compound & space group & case & method & remark & calculated energy band gap [eV] & measured \\
\hline
VSn$_{2}$S$_{5}$Se & Cm, monoclinic & atomically thin sheet, 1-layer & MGGAC & - & 0.2 & - \\
HfZr2NbN4 & R3m & (11-20) surface, 6.4 Å film & HSE & - & 0.0 & - \\
FeB-type TiSi & Pnma & (110) surface, 4.7 Å film & vdW-DF-cx & - & 0.0 & bulk TiSi (Pnma): band gap 0 eV (metallic, no gap) \\
HfPt$_{4}$S$_{4}$Se$_{6}$ & Cm, monoclinic & atomically thin sheet, 1-layer & HSE06+D3(BJ) & - & 1.3 & - \\
TiCu2 & Cmcm & - & SCAN+rVV10 & - & 0.0 & - \\
In$_{2}$GeSTe$_{2}$ (100) & I4mm, tetragonal & 8.4 Å thick film & vdW-DF2 & doubtful: the gap is so narrow that the bands may be crossed or inverted & 0.1 & - \\
Sr$_{2}$ZrSnO$_{6}$ (010) & P2$_{1}$/c, monoclinic & 5.8 Å thick film & r²SCAN & - & 3.4 & - \\
Sn$_{4}$S$_{6}$SeTe & R3m, rhombohedral & - & HSE & - & 0.8 & - \\
TiNi$_{6}$Al & P4/mmm, tetragonal & - & r²SCAN & - & 0.0 & - \\
ordered Cd$_{0.75}$Zn$_{0.25}$S (11$\bar{2}$0) & R3m, rhombohedral & 6.0 Å thick film & HISS & - & 3.3 & - \\
MgV$_{2}$Ir$_{3}$ & P4/mmm, tetragonal & - & HSE & - & 0.0 & - \\
Ag$_{8}$In$_{3}$ & C2/m, monoclinic & - & optB88-vdW & - & 0.0 & - \\
CoPt$_{8}$ (100) & I4/mmm, tetragonal & 4.1 Å thick film & GGA-PBEsol & - & 0.0 & - \\
ordered AlP$_{0.5}$As$_{0.5}$ & P4/mmm, tetragonal & - & HSE & - & 0.0 & - \\
BaPdO$_{3}$ & P6$_{3}$mc, hexagonal & - & evGW@r2SCAN & - & 3.9 & - \\
HfMo$_{2}$Ga$_{2}$ (101) & P4/mbm, tetragonal & 10.6 Å thick film & r²SCAN & - & 0.0 & - \\